Simulation summary

| Crystal | Case | Method | Remark | Φ_bare [eV] |
|---|---|---|---|---|
| uncoated RuO₂(110) substrate | ordered monolayer of the carboxylic acid C7H6O2 (R-COOH → RCOO* + H*, R = phenyl, H* on a surface anion), 5.1 × 10¹⁴ molecules/cm², 2 per cell | optB88-vdW on rev-vdW-DF2 geometries | not checked against measurements; r2SCAN+rVV10's magnetism here may be an artefact; noisy by about 0.05 eV | 5.75 |
| clean Al(111) single-crystal surface | ordered monolayer of the alkyne C6H10 (R-C≡CH → RCC* + ½ H2, R = butyl), 4.15 × 10¹⁴ molecules/cm², 2 per cell | optB88-vdW on rev-vdW-DF2 geometries | not checked against measurements; noisy by about 0.05 eV | 4.22 |
| clean Re(0001) single-crystal surface | ordered monolayer of the carboxylic acid C19H38O2 (R-COOH → RCOO* + ½ H2, R = octadecyl), 3.81 × 10¹⁴ molecules/cm², 1 per cell | optB88-vdW on rev-vdW-DF2 geometries | not checked against measurements; noisy by about 0.05 eV | 5.26 |
| bare Ir(111) | ordered monolayer of the thiol C7H8S (R-SH → RS* + ½ H2, R = benzyl), 3.93 molecules per nm², 2 per cell | BEEF-vdW on rev-vdW-DF2 geometries | not checked against measurements | 5.73 |
| clean Ni(111) single-crystal surface | ordered monolayer of the phosphonic acid C12H27O3P (R-PO(OH)2 → RPO3* + H2, R = dodecyl), 4.81 × 10¹⁴ molecules/cm², 1 per cell | optB88-vdW on rev-vdW-DF2 geometries | not checked against measurements; noisy by about 0.05 eV | 5.39 |
| bare CoSi2(111), ending in a Si-Co-Si trilayer | ordered monolayer of the carboxylic acid C9H18O2 (R-COOH → RCOO* + ½ H2, R = octyl), 5.47 × 10¹⁴ molecules/cm², 2 per cell | rev-vdW-DF2 | not checked against measurements | 5.31 |
| clean Rh(111) single-crystal surface | ordered monolayer of the phosphonic acid C11H25O3P (R-PO(OH)2 → RPO3H* + ½ H2, R = undecyl), 4.6 × 10¹⁴ molecules/cm², 2 per cell | optB88-vdW on rev-vdW-DF2 geometries | not checked against measurements; noisy by about 0.05 eV | 5.47 |
| uncoated θ-TaN(0001) whose outermost layer is Ta | ordered monolayer of the thiol C18H38S (R-SH → RS* + ½ H2, R = octadecyl), 3.84 × 10¹⁴ molecules/cm², 2 per cell | BEEF-vdW on rev-vdW-DF2 geometries | not checked against measurements | 5.25 |
| clean Ru(101̄0) single-crystal surface | ordered monolayer of the thiol C8H18S (R-SH → RS* + ½ H2, R = octyl), 3.49 × 10¹⁴ molecules/cm², 2 per cell | optB88-vdW on rev-vdW-DF2 geometries | not checked against measurements; noisy by about 0.05 eV | 5.04 |
| clean Cu(100) single-crystal surface | ordered monolayer of the carboxylic acid C12H22O2 (R-COOH → RCOO* + ½ H2, R = undec-10-enyl), 4.51 × 10¹⁴ molecules/cm², 2 per cell | optB88-vdW on rev-vdW-DF2 geometries | not checked against measurements; noisy by about 0.05 eV | 4.85 |
| bare Nb(110) | ordered monolayer of the carboxylic acid C11H5F17O2 (R-COOH → RCOO* + ½ H2, R = 1H,1H,2H,2H-perfluorodecyl), 2.61 molecules per nm², 1 per cell | BEEF-vdW on rev-vdW-DF2 geometries | not checked against measurements | 4.69 |
| bare NiAl(110) | ordered monolayer of the phosphonic acid C4H11O3P (R-PO(OH)2 → RPO3* + H2, R = butyl), 3.46 molecules per nm², 2 per cell | BEEF-vdW on rev-vdW-DF2 geometries | not checked against measurements | 4.91 |
| bare TiC(100) | ordered monolayer of the thiol C8H18S (R-SH → RS* + ½ H2, R = octyl), 3.57 molecules per nm², 1 per cell | optB88-vdW on rev-vdW-DF2 geometries | not checked against measurements; noisy by about 0.05 eV | 4.70 |
| bare Ag(111) | ordered monolayer of the alcohol C8H18O (R-OH → RO* + ½ H2, R = octyl), 3.97 molecules per nm², 2 per cell | optB88-vdW on rev-vdW-DF2 geometries | not checked against measurements; noisy by about 0.05 eV | 4.80 |
| clean Pt(111) single-crystal surface | ordered monolayer of the alkyne C14H26 (R-C≡CH → RCC* + ½ H2, R = dodecyl), 4.28 × 10¹⁴ molecules/cm², 2 per cell | optB88-vdW on rev-vdW-DF2 geometries | not checked against measurements; noisy by about 0.05 eV | 6.00 |
| clean Au(111) single-crystal surface | ordered monolayer of the amine C6H7N (R-NH2 → RNH2*, R = phenyl), 3.43 × 10¹⁴ molecules/cm², 1 per cell | optB88-vdW on rev-vdW-DF2 geometries | not checked against measurements; noisy by about 0.05 eV; without the herringbone reconstruction | 5.49 |
| clean β-Mo₂N (001) surface | ordered monolayer of the thiol C12H26S (R-SH → RS* + ½ H2, R = dodecyl), 3.69 × 10¹⁴ molecules/cm², 2 per cell | r2SCAN+rVV10 on rev-vdW-DF2 geometries | not checked against measurements; r2SCAN+rVV10's magnetism here may be an artefact | 3.80 |
| clean Ta(110) single-crystal surface | ordered monolayer of the phosphonic acid C12H24F3O3P (R-PO(OH)2 → RPO3H* + ½ H2, R = 12,12,12-trifluorododecyl), 4.35 × 10¹⁴ molecules/cm², 1 per cell | optB88-vdW on rev-vdW-DF2 geometries | not checked against measurements; noisy by about 0.05 eV | 4.99 |
| clean Ti(0001) single-crystal surface | ordered monolayer of the phosphonic acid C8H19O3P (R-PO(OH)2 → RPO3H* + ½ H2, R = octyl), 3.37 × 10¹⁴ molecules/cm², 1 per cell | rev-vdW-DF2 | not checked against measurements; r2SCAN+rVV10's magnetism here may be an artefact | 4.58 |
| bare W(110) | ordered monolayer of the phosphonic acid C7H9O3P (R-PO(OH)2 → RPO3H* + ½ H2, R = benzyl), 4.04 molecules per nm², 2 per cell | optB88-vdW on rev-vdW-DF2 geometries | not checked against measurements; noisy by about 0.05 eV | 5.07 |
| bare tetragonal W2N(001), of the β-Mo2N type | ordered monolayer of the phosphonic acid C8H19O3P (R-PO(OH)2 → RPO3H* + ½ H2, R = octyl), 3.64 molecules per nm², 2 per cell | r2SCAN+rVV10 on rev-vdW-DF2 geometries | not checked against measurements | 3.92 |
| uncoated RuAl(110) substrate | ordered monolayer of the amine C6H7N (R-NH2 → RNH2*, R = phenyl), 3.19 × 10¹⁴ molecules/cm², 2 per cell | optB88-vdW on rev-vdW-DF2 geometries | not checked against measurements; r2SCAN+rVV10's magnetism here may be an artefact; noisy by about 0.05 eV | 4.92 |